Ni₂TeS₂ (No. 51) was studied in r²SCAN+rVV10, where its maximum local moment m_max equals 0.70 μB, its net magnetization equals 0.02 T and its absolute spin polarisation at the Fermi level equals 36 %.
Within r2SCAN, RuAl₂Si (No. 14) is found to have a mass density of 5.31 g/cm^3, an energy above the convex hull of competing phases of 205 meV atom⁻¹, an E_coh of 4.91 eV atom⁻¹ and a Fermi-level density of states of 0.24 per eV per atom.
Within r2SCAN, Sc₄B (No. 164) is found to have a maximum local moment m_max of 0.54 μB, a net magnetization of 0.17 T, an absolute spin polarisation at the Fermi level of 2 % and an energetic preference for ferromagnetism over the lowest-lying alternative ordering of 13 meV per magnetic atom.
Cu2CTe3 (C2/m) was studied in r²SCAN+rVV10, where its average volume per atom equals 23.1 Å³ per atom.